Simulation summary

## ordered LiI0.75Br0.25 [Pmn21, No. 31]
r2SCAN+rVV10 results
distance to the next valence band: 0.00 eV

## CuSiY [I41md, No. 109]
DFT (r2SCAN) results
elastic constant (C11): 161 GPa
elastic constant (C12): 65.8 GPa
elastic constant (C13): 72.5 GPa
elastic constant (C33): 198 GPa
elastic constant (C44): 61.9 GPa
elastic constant (C66): 60.4 GPa